compound, system, theory, remark, "base-10 logarithm of the equilibrium fractional coverage of the intact adsorbate at 250 °C, without reactions"
OH-terminated amorphous SiO2 (4.1 OH nm⁻²), "bis(ethylbenzene)molybdenum adsorbed on a full inhibitor layer of trimethoxy(propyl)silane (bound by Si(nPr)(OMe)3 + H* → SiC5H13O2* + CH4O; 2.8 per nm²), supercell area 1.45 nm², p_gas = 10 Pa", transition-state theory on HSE06-D3(BJ)//r2SCAN+rVV10, not checked against measurements; one patch of a glass that a learned potential made; the slab has a lower form; with estimated vibrations, -8.4